Compound; Symmetry; Theory; Result
Fe5NbTa6; Immm, orthorhombic; r2SCAN + SOC; "magnetic anisotropy constant 0.088 MJ/m³; magnetic anisotropy energy 0.020 meV per magnetic atom"
Fe5GaP; P4/mmm; r2SCAN + SOC; "magnetic anisotropy constant 0.37 MJ/m³; magnetic anisotropy energy 0.040 meV per magnetic atom"
Pt2CoTi3; P4/mmm, tetragonal; r2SCAN + SOC; "magnetic anisotropy constant -0.87 MJ/m³; magnetic anisotropy energy -0.24 meV per magnetic atom"
Ni5Co; P4/mmm, tetragonal; r2SCAN + SOC; "magnetic anisotropy constant 0.56 MJ/m³; magnetic anisotropy energy 0.037 meV per magnetic atom; magnetic anisotropy field 1.4 T; magnetic hardness parameter 0.80; bound on the energy product 218 kJ/m³"
SnMnSr2O6; P4/mmm, tetragonal; r2SCAN + SOC; "magnetic anisotropy constant -0.015 MJ/m³; magnetic anisotropy energy -0.011 meV per magnetic atom"
Ga4Co5Mo; P4/mmm, tetragonal; r2SCAN + SOC; "magnetic anisotropy constant 0.29 MJ/m³; magnetic anisotropy energy 0.048 meV per magnetic atom"
AlTi4Hf; Cmmm, orthorhombic; r2SCAN + SOC; "magnetic anisotropy constant 0.31 MJ/m³; magnetic anisotropy energy 0.10 meV per magnetic atom"
C12H12Br6N6Re; P-1; r2SCAN + SOC; "magnetic anisotropy constant 0.21 MJ/m³; magnetic anisotropy energy 0.63 meV per magnetic atom"